DFT results

Task: estimate the r2SCAN meta-GGA result for K2LiCr3H12 (space group Pmna).
Answer: net magnetic moment 0.00 μB per atom